Computed values

| Crystal | Case | Theory | Remark | Reactant adsorption energy before reaction (negative means binding) [eV] | Energy of reaction, separated reactants to product [eV] |
|---|---|---|---|---|---|
| Si(100)-(2×1), with one H on each dimer atom | etch step (*Si)2Si(OH)2 + H2O(g) → (*Si)Si(OH)3 + *SiH (H2O breaking the Si-Si back bond; once the site has reacted with 1 H2O), 1.18 nm² cell | ωB97M-V//r2SCAN+rVV10 with a CCSD(T) cluster correction | not checked against measurements | -0.45 | -0.91 |